First-principles data

compound; space group; system; functional; remark; mean electron effective mass [m_e]
Al4SnSb2Se; I-42m; on the lattice of Ga4SnSb2Se; SCAN; doubtful; 0.19